Calculated properties

cubic ZnRh$_2$Si (Fm$\bar{3}$m) was studied in r²SCAN, where its density equals 9.71 g/cm³, its energy above competing phases equals 38 meV/atom, its cohesive energy equals 4.95 eV/atom and its states at Fermi level equals 0.32 per eV per atom. Within r²SCAN+U, double perovskite RuCoLa$_2$O$_6$ is found to have a largest atomic moment of 2.58 μB, a magnetisation of 0.00 T and a lead of parallel spins over the best other order of -11 meV per magnetic atom. Ca2Bi (I4/mmm) was studied in r²SCAN+rVV10, where its density equals 4.91 g/cm³, its energy above competing phases equals -6 meV/atom and its cohesive energy equals 3.26 eV/atom. Mo2ZnN (P-3m1) was studied in r²SCAN, where its density equals 8.93 g/cm³, its cohesive energy equals 4.62 eV/atom and its states at Fermi level equals 0.438 per eV per atom. Within r²SCAN, monoclinic Pt$_3$Ti$_2$LiAs$_3$ (Cm) is found to have a density of 9.60 g/cm³, an energy above competing phases of 26 meV/atom and a cohesive energy of 4.93 eV/atom. CaNi3B2 (P6/mmm) was studied in r²SCAN, where its magnetic moment equals 0.00 μB/atom. NaBa2NbO4(O2) (Amm2) was studied in r²SCAN, where its volume equals 15.4 Å³/atom. half-Heusler ScAuSn (F-43m) was studied in r²SCAN+rVV10, where its bulk modulus equals 105 GPa. KBiTiS4 (Pmma) was studied in r²SCAN+rVV10, where its volume equals 27.3 Å³/atom. Re (Pm-3n) (no spin) was studied in GGA-PBE, where its shear modulus equals 85 GPa and its Young's modulus equals 236 GPa. In the lab, Re (P63/mmc) shows a Young's modulus of 470 GPa (soft). In the lab, Re (hcp (A3), P63/mmc) shows a shear modulus of 180.44 GPa. Within GGA-PBE, NpRhSn (P-62m) is found to have a formation energy of -0.41 eV/atom. monoclinic Lu$_3$TeS$_2$Br$_3$ (P2$_1$/m) (gap: HSE06, wavelength: 589, thickness: 500) was studied in r²SCAN+D4 with independent particles and HSE06's gap, at long wavelengths, where its long-wave refractive index by independent particles equals 2.23 and its long-wave birefringence by independent particles equals 0.185. triclinic SnIn$_5$Sb$_3$Te (P1) was studied in r²SCAN+rVV10, where its volume equals 35.1 Å³/atom. Within r²SCAN+U, rhombohedral cobalt hexafluorozirconate (R$\bar{3}$) is found to have a largest atomic moment of 2.66 μB, a magnetisation of 0.00 T and a lead of parallel spins over the best other order of -1 meV per magnetic atom. orthorhombic LaCaB$_8$ (Cmmm) was studied in GGA-PBE, where its formation energy equals -0.47 eV/atom. Within r²SCAN, orthorhombic Na$_3$VO$_4$ (sodium orthovanadate) (Pmn2$_1$) is found to have a bulk modulus of 50 GPa.